First-principles data

PbTlAs3S6 (Fdd2) was studied in r2SCAN shifted to the HSE06 gap, where its refractive index na at 589 nm equals 3.19, its b-axis refractive index at 589 nm equals 3.23 and its RI at 589 nm (along c) equals 2.95.
Within r2SCAN+rVV10 shifted to the HSE06 gap, TeSe3O (P1) is found to have a 589 nm refractive index along an indicatrix axis inclined at 21° to a of 3.01, a principal refractive index at 589 nm (20° from b) of 3.75 and a RI at 589 nm (7° from the c axis) of 4.82.
Within r2SCAN+rVV10 shifted to the HSE06 gap, RbNaWS4 (rubidium sodium tungsten sulfide) (P2_1/m) is found to have a RI at 589 nm (4° from the c axis) of 2.41, an index of refraction at 589 nm approximately perpendicular to the bc-plane of 2.42 and a b-axis refractive index at 589 nm of 2.47.
Within r2SCAN+rVV10 shifted to the HSE06 gap, C7H5BF2O3 (P2_1/c) is found to have a 589 nm refractive index along an indicatrix axis inclined at 32° to a of 1.48, a RI at 589 nm (34° from the c axis) of 1.90 and a b-axis refractive index at 589 nm of 2.05.
C4H4KN3O5 (P21/c) was studied in r2SCAN+rVV10 shifted to the HSE06 gap, where its RI at 589 nm (22° from the c axis) equals 1.45, its b-axis refractive index at 589 nm equals 1.78 and its 589 nm refractive index along an indicatrix axis inclined at 27° to a equals 1.79.
WMo2O6 (tungsten molybdenum oxide) (P4_2/mnm) was studied in r2SCAN+U shifted to the HSE06 gap, where its refractive index perpendicular to the c axis at 589 nm equals 3.40 and its RI at 589 nm (along c) equals 3.57.
Within r2SCAN+rVV10 shifted to the HSE06 gap, C15H8Br2N2 (P-1) is found to have a 589 nm refractive index along an indicatrix axis inclined at 50° to a of 1.76, a principal refractive index at 589 nm (35° from b) of 1.91 and a RI at 589 nm (26° from the c axis) of 2.11.
Within r2SCAN+rVV10 shifted to the HSE06 gap, CsGdCdSe3 (cesium gadolinium cadmium selenide) (Cmcm) is found to have a refractive index na at 589 nm of 2.49, a b-axis refractive index at 589 nm of 2.35 and a RI at 589 nm (along c) of 2.51.
Within r2SCAN+rVV10 shifted to the HSE06 gap, LiTlPuCl6 (lithium thallium plutonium chloride) (P-31c) is found to have a refractive index perpendicular to the c axis at 589 nm of 2.07 and a RI at 589 nm (along c) of 2.12.
TlAg2SbCl6 (R-3) was studied in r2SCAN shifted to the HSE06 gap with spin–orbit coupling, where its refractive index perpendicular to the c axis at 589 nm equals 2.25 and its RI at 589 nm (along c) equals 2.29.
Within r2SCAN+rVV10 shifted to the HSE06 gap, Rb2CuMnS4 (rubidium copper manganese sulfide) (Fddd) is found to have a refractive index na at 589 nm of 2.01, a b-axis refractive index at 589 nm of 2.20 and a RI at 589 nm (along c) of 2.40.
NaAg2Cl5 (Cmcm) was studied in r2SCAN+rVV10 shifted to the HSE06 gap, where its refractive index na at 589 nm equals 1.71, its b-axis refractive index at 589 nm equals 2.40 and its RI at 589 nm (along c) equals 0.40.